crystal  symmetry  case  functional  shortest Si–B bond length at peak stress among bonds present in the unstrained crystal [Å]  maximum Si–B bond length at peak stress (bonds as defined in the unstrained crystal) [Å]  shortest Si–Si bond length at peak stress among bonds present in the unstrained crystal [Å]  length of the longest original Si–Si bond at the stress maximum [Å]
Si  Fd-3m  ordered alloy with B on 1 of 8 Si sites, neutral Si7B cell of symmetry P-43m, in tension along [111], other stresses relaxed  r²SCAN  2.07  2.57  2.38  2.64